Simulation summary

Within PBE+D3(BJ), NbPI in No. 187 is found to have a V/N of 22 A^3/atom.

tin diselenide (SnSe2) in No. 194 was studied in r²SCAN+rVV10, where its density of states N(E) averaged over approximately EF ± 0.2 eV equals 0.372 states/eV per atom.

Within Stillinger-Weber (force field), a two-dimensional crystal of WMoSeS2Te (uniaxially strained by +0.8% along a shortest lattice vector) is found to have an elastic strain energy of 0.578 meV/atom and a uniaxial stress (tension positive) of 0.740 N/m.

Within PBE+D3(BJ), LuGaAl2O6 in C2/m (remark: doubtful) is found to have an orientationally averaged effective hole mass (harmonic average) of 1.775 m_e.

Ti3TaCo12 in No. 166 (+2.4% (0001) biaxial strain) was studied in EAM (force field), where its elastic strain energy equals 13.42 meV/atom and its average in-plane stress (tensile positive) equals 6.778 GPa.

Sr2TiSnO6 in No. 87 (-0.5% (001) biaxial strain) was studied in DFT (PBEsol), where its relative change in the (001) interplanar spacing equals 0.359 %.

Ba2InReO6 in No. 225 was studied in SevenNet-0 (machine-learned potential), where its V/N equals 15 A^3/atom.

HgZnGa4S8 in No. 5 was studied in DFT (PBE), where its unit-cell edge length a equals 12.43 angstrom, its lattice parameter b equals 5.263 angstrom, its unit-cell parameter c equals 10.52 angstrom, its crystallographic density Dx equals 4.262 g cm⁻³, its average nearest-neighbor distance equals 2.340 angstrom and its β (conventional cell) equals 114.9 °.